Calculations on orthorhombic SrMg₆In₆ (#71) with r2SCAN meta-GGA yield a bulk modulus B0 of 42 GPa.
Calculations on La3AuIn3Ge2 (P-62m) with r2SCAN meta-GGA yield a number of electrons in occupied 5d states per La atom of 2.2, an occupied La 5d band center relative to the Fermi level of -2.36 eV, a number of electrons in occupied 4f states per La atom of 0.2, an occupied La 4f band center relative to the Fermi level of -1.75 eV, a number of electrons in occupied 5d states per Au atom of 9.5 and an occupied Au 5d band center relative to the Fermi level of -5.27 eV.
Calculations on orthorhombic Ca₃Mg₂Pt₃In (#38) with r2SCAN meta-GGA yield a shortest Mg–Pt bond length of 2.77 Å, a shortest Pt–In bond length of 2.81 Å and a shortest Ca–Pt bond length of 3.01 Å.
With r2SCAN shifted to the HSE06 gap, we obtain for orthorhombic Ca₃PdAs₂ (#62) a na(589 nm) of 3.39, a refractive index along the b axis at 589 nm of 3.79 and a refractive index along the c axis at 589 nm of 3.54.